Computed values

r2SCAN meta-GGA predicts that the sphalerite ZnSe(110) surface has an adsorption energy of whole H2 in r2SCAN of -0.05 eV.
HSE06 hybrid DFT gives NaCuZrS3 (Cmcm) a volume of 20 Å³ per atom.
RPA, on RPBE's structures gives the YZr$_{2}$N$_{3}$(001) surface (I4/mmm) an adsorption energy of CO in the RPA of -0.74 eV.
HSEsol predicts that BiIn$_{15}$Te$_{8}$Se$_{16}$ (P1) (spin polarisation off) has a density of 5.09 g/cm³.
r²SCAN+rVV10 predicts that the Cu$_{2}$HgSiTe$_{4}$(001) surface (I$\bar{4}$2m) (remark: about 0.4 eV more on a face of like energy) has a semilocal electron affinity of 4.14 eV and a semilocal ionisation energy of 4.53 eV.
RPBE gives the Ni$_{6}$Si$_{2}$B(11$\bar{2}$1) surface (P$\bar{6}$2m) an adsorption energy of whole H2S in RPBE of -0.50 eV.
r2SCAN meta-GGA predicts that CaMg$_{2}$As$_{2}$ (P$\bar{3}$m1) has a density of 3.41 g/cm³, an energy above competing phases of -107 meV/atom and a cohesive energy of 3.39 eV/atom. When CaMg2As2 (P-3m1) is measured, the density is 3.4 g/cm³ (Al2CaSi2 type, X-ray density).
r²SCAN+rVV10 gives RbIn$_{3}$S$_{5}$ (P2/m) a magnetic moment of 0.0 μB per atom.
HSE06 hybrid DFT predicts that Ca$_{2}$ZrO$_{4}$ (Pbam) has a magnetic moment of 0.0 μB per atom.
r2SCAN meta-GGA predicts that Sc22Ge20C (I4mm) (no spin) has a density of 5.02 g/cm³, a cohesive energy of 4.91 eV/atom and a states at Fermi level of 0.546 per eV per atom.
r2SCAN meta-GGA gives a H interstitial in NiZnSb (F$\bar{4}$3m) a binding energy of one added H atom of -0.79 eV, a volume that one added H atom takes up of 4.8 Å³ and a change of the cell's net moment with one H atom added of 0.00 μB.
r2SCAN meta-GGA predicts that the Ca$_{2}$NF(0001) surface (R$\bar{3}$m) (remark: may be polar) has a surface energy of 1.2 J/m².
r2SCAN meta-GGA gives the melilite-type Ba$_{2}$ZnGe$_{2}$O$_{7}$(201) surface a surface energy of 0.8 J/m².
HSE06 hybrid DFT predicts that GaGeS (P$\bar{3}$m1) has a calculated least direct gap of 0.71 eV and a calculated band gap with spin-orbit coupling of 0.60 eV.
r²SCAN+rVV10 gives NaTlS$_{3}$ (Cmc2$_{1}$) a formation energy of -0.5 eV per atom.
r²SCAN+rVV10 gives B2 YZn a density of 5.72 g/cm³, a cohesive energy of 3.40 eV/atom and a states at Fermi level of 0.961 per eV per atom.
r2SCAN meta-GGA gives K$_{4}$Zr$_{5}$O$_{12}$ (P$\bar{3}$m1) a depth of the self-trapped hole's level of 1.70 eV, a hole self-trapping energy of 0.53 eV and a depth of the level of a hole self-trapped on O of 1.70 eV.
derived from HSE06, and from the study of doping limits (r²SCAN, against HSE06's band edges) gives CuHg2AlS4 (I-4) a span between the two doping limits of 0.90 eV.
r²SCAN+rVV10 predicts that Rb$_{2}$CaCl$_{4}$ (I4/mmm) has a density of 2.56 g/cm³, an energy above competing phases of 25 meV/atom and a cohesive energy of 3.82 eV/atom.
r2SCAN meta-GGA gives CoSn$_{3}$ (I4$_{1}$/acd) a volume of 21 Å³ per atom.
G0W0@r²SCAN (with r²SCAN's spin-orbit coupling added) gives NaBa3TaO6 (R-3c) a calculated least direct gap by G0W0 with spin-orbit coupling of 5.41 eV and a calculated excess of the least direct gap over the band gap by G0W0 with spin-orbit coupling of 0.00 eV.
DD-r²SCANH with spin-orbit coupling predicts that AgHg2AlS4 (I-42m) has a calculated band gap of 1.7 eV.
r2SCAN meta-GGA gives MAB phase Mn$_{2}$AlB$_{2}$ (Cmmm) an elongation of the equilibrium shape of 1.25, a flatness of the equilibrium shape of 1.01, a share of the equilibrium shape on its main form of face of 43 %, a mean surface energy of the equilibrium shape of 2.027 J/m², a formation energy of a 5 nm particle of -0.239 eV per atom and a sphericity of the equilibrium shape of 0.91.
r²SCANh gives Y$_{12}$Bi$_{3}$SbO$_{28}$ (C2/m) a magnetic moment of 0.0 μB per atom.
the study of a defect (r²SCAN, against HSE06's band edges) gives interstitial Ar in Ga7AlO12 (P-1) a defect's formation energy in mid-gap, under the growth that favours it of 6.86 eV and an interstitial's formation energy in mid-gap, from its element of 6.86 eV.
r2SCAN meta-GGA gives Ca$_{2}$PtIrO$_{6}$ (C2/m) a mass that the first step gives off as O2 of 1.4 %.
r²SCAN+rVV10 gives LaNi$_{4}$B (P6/mmm) a formation energy of -0.4 eV per atom.
r2SCAN meta-GGA gives HfSi$_{2}$ (Fddd) a magnetic moment of 0.0 μB per atom.
r2SCAN meta-GGA predicts that Ca$_{2}$In (Pnma) has a density of 3.37 g/cm³, an energy above competing phases of -2 meV/atom, a cohesive energy of 2.66 eV/atom and a states at Fermi level of 0.64 per eV per atom.
GGA-PBEsol predicts that PrScO3 (Pnma) has an energy to lift an f electron into the empty bands, in the Hubbard-I limit of 5.5 eV.
GGA-PBEsol gives the Li$_{2}$Cu$_{3}$Ga(01$\bar{1}$2) surface (R$\bar{3}$m) a work function of 3.0 eV.
r²SCAN+rVV10 gives PtGe$_{7}$Te$_{16}$ (I$\bar{4}$) a density of 5.97 g/cm³, an energy above competing phases of 97 meV/atom, a cohesive energy of 3.11 eV/atom and a states at Fermi level of 0.17 per eV per atom.